trigonal Al₃Ni₂ in P3̄m1, off-stoichiometric, +0.2 at.% Ni; r2SCAN + transition-state theory with r2SCAN vibrations (remark: this method missed its lab check on diffusion in compounds; leaves out a mechanism that could be faster; a lower path may exist); E_a of Ni net-transport diffusivity (not tracer) at 300 °C, ∥ c: 4.10 eV; log₁₀ of the c-axis Ni diffusivity for net mass transport (not the tracer diffusivity) in cm²/s at 100 °C: -53.4; log₁₀ of the c-axis Ni diffusivity for net mass transport (not the tracer diffusivity) in cm²/s at 300 °C: -34.1; log₁₀ of the c-axis Ni diffusivity for net mass transport (not the tracer diffusivity) in cm²/s at 400 °C: -28.7; frequency factor D_0 for net transport of nickel along c, as distinct from tracer diffusion: 90 cm²/s; activation volume for net-transport (non-tracer) diffusion of Ni along the c axis: 0.50 atomic volumes